DFT (r2SCAN) run on one Ag interstitial in porous carbon-doped oxide (SiCOH) with a methyl-to-Si ratio of 2/3, q = +1, mean over supercells (remark: the glass is a bond-switching model) finished: Bader charge of silver (Ag) at the beginning of the diffusion hop = 0.73 e, net magnetic moment (spin) before the hop = 0.0 μ_B, nearest-neighbour distance of Ag in the initial state of migration = 2.25 angstrom, strain energy of the amorphous host at the initial state of the hop = 0.48 eV
DFT (r2SCAN) run on AlP (F-43m) with S on 3.12% of the P sites (7.6×10²⁰ cm⁻³), periodic array of neutral dopants, at the undoped r2SCAN lattice, no spin-orbit coupling (remark: the same calculation in HSE06 missed its lab check) finished: Fermi level position above the VBM = 2.289 eV, optical (conductivity) effective mass of electrons = 0.424 m₀, plasma energy E_p without background dielectric screening = 1.57 eV
DFT (PBEsol) run on OH/H-terminated Si(100)-(2×1) (one of each per dimer, all OH on the same side of the dimer row), band of the bend of OH bonded to Si (one mode per cell) at the reacting site after the step O-H* + Hf(NEtMe)4 → O-Hf(NEtMe)3* + HNEtMe, lateral cell size 1.2 nm² (remark: not checked against measurements; the product may have lower forms; rough, from few k-points) finished: IR intensity per cell summed over both in-plane directions = 12 km/mol
DD-r²SCAN run on ordered Hf0.5Zr0.5O2 [No. 7], H–Ta defect pair (H_i–Ta_Hf), atomically ordered alloy, global-minimum geometry for each charge state q (remark: the supercell may bias an open shell's anisotropy; not checked against measurements) finished: lowest principal elastic dipole moment at charge -1 and E_F = E_v (positive sign: defect expands the lattice) = -3.1 eV, P_2 (principal elastic dipole components ordered P_1 ≤ P_2 ≤ P_3, positive = expansive), q = -1, E_F = E_VBM = 0.6 eV, P_1 in the -1 charge state for E_F = E_v (elastic dipole principal values ordered P_1 ≥ P_2 ≥ P_3, positive for dilatation of the crystal) = 10.7 eV
r²SCAN+rVV10//rev-vdW-DF2 run on dissociation of adsorbed cyclo[CH(SiH3)CHCHCHCH] into adsorbed Cp and adsorbed SiH3 on Mo/Si-terminated tetragonal MoSi2(110) (remark: the same calculation in rev-vdW-DF2 missed its lab check; the barrier may be far too high, as the path may not begin at the reactant's lowest pose) finished: activation energy from the adsorbed reactant = 1.19 eV, apparent activation energy relative to the gas-phase reactant = -1.42 eV
DFT (PBEsol) run on Al3Sc [Pm-3m], L12 structure, in shear on (110) along [001], other stresses relaxed (remark: the same calculation in r2SCAN missed its lab check; in r2SCAN an instability sets in before the peak) finished: τ_ideal (true shear stress, first peak) = 17.5 GPa
r²SCAN ΔSCF run on amorphous In-Zn-O with In:Zn = 1:2, O atom (neighbours Zn at 1.98 Å (which has 4 O), In at 2.12 Å (5 O), In at 2.21 Å (4 O); 3.75 Å from the defect) at an O vacancy holding one H (charge -1; as H on metal; the missing O was bonded to 3 In and 1 Zn; nearest metals In at 2.2 Å, In at 2.2 Å, Zn at 2.3 Å, In at 2.3 Å and In at 3.1 Å) (remark: not checked against measurements; a learned potential made the glass; it may ionize in a larger cell; metals trap two of the electrons, and in HSE06 such forms are almost never as stable as charge +1; without the cell's charged background, about 0.2 eV higher per unit of positive charge) finished: ΔBE(O 1s) relative to the O mean in the defect-free film = -0.98 eV
DFT (r2SCAN) run on amorphous mixed oxide of indium, gallium and zinc in the atomic proportions 1:4:1, O atom (bonded to 1 In and 2 Ga; 3.84 Å from the defect) at an O vacancy (charge 0; the missing O was bonded to 1 In and 3 Ga; nearest metals Ga at 1.5 Å, Ga at 2.0 Å, Ga at 2.4 Å, In at 2.5 Å and Ga at 3.2 Å) (remark: not checked against measurements; a learned potential made the glass; with the core hole its sign may differ) finished: O 1s BE shift (initial state only) vs. mean O BE of the defect-free film = -0.51 eV, change in the atom's initial-state O 1s binding energy on introducing the defect = 0.11 eV
DFT (PBEsol) run on polar orthorhombic HfO2 (space group 29) with cation-site Gd at 6.25% and compensating O vacancies on 1.56% of the O sublattice, coherent with the (001) plane of the polar phase at +2% biaxial strain, in its own most stable orientation, one SQS supercell (Hf30Gd2O63) (remark: not checked against measurements) finished: short lattice constant of the pseudocubic cell = 4.979 angstrom, second-longest pseudocubic lattice parameter = 5.137 angstrom, longest pseudocubic axis = 5.352 angstrom
binary-encounter-Bethe (BEB) theory on G0W0 levels//ωB97X-D3(BJ) run on gaseous BH(tBu)2, name: bis(tert-butyl)borane (remark: not checked against measurements) finished: electron-impact total ionization cross section (TICS) at 70 eV = 26.3 Å², electron-impact total ionization cross section (TICS) at 100 eV = 25.4 Å², electron-impact total ionization cross section (TICS) at 200 eV = 19.8 Å², electron-impact total ionization cross section (TICS) at 500 eV = 11.5 Å², electron-impact total ionization cross section (TICS) at 1000 eV = 6.90 Å²
PBEsol ΔSCF on HSE06 geometries run on Al2O3 on cation-terminated In0.5Ga0.5As(001), Al atom (bonded to 4 O at 1.71 to 1.80 Å; 1.8 Å from the defect's centre; 1.8 Å into the amorphous Al2O3 from the interface) at an O vacancy (charge 0; at the interface) in a stack (remark: atoms' shifts narrowly missed their lab check; one small model of the interface; the alloy is an ordered stand-in; includes a wider rearrangement of the stack; its carriers may lie in a trap of the stack's own; atoms move off their sites; the frozen core made Al's shifts 12% off in test molecules) finished: Al 2p XPS peak shift toward higher binding energy from the average position inside the amorphous Al2O3 before the defect is introduced = -0.11 eV, initial-state contribution to the Al 2p core-level shift relative to the mean line position inside defect-free amorphous Al2O3 = 0.07 eV, Al 2p final-state shift, referenced to the mean peak position in the interior of the pristine amorphous Al2O3 = -0.18 eV
r²SCAN+rVV10 run on H-terminated Ge(100)-(2×1) (one H per dimer atom), etch step (*Ge)2GeF2 + HF(g) + NH3(g) → (*Ge)GeF3 + *GeH + NH3(g) (HF breaking the Ge-Ge back bond, with NH3 as the proton's relay; once the site has reacted with 1 HF), periodic slab with a lateral area of 1.28 nm² (remark: this method missed its lab check on barriers) finished: E(TS) − E(adsorbed reactants) = 1.46 eV, barrier height relative to the separated reactants = 0.21 eV, ΔE‡_rev (adsorbed products → TS) = 0.66 eV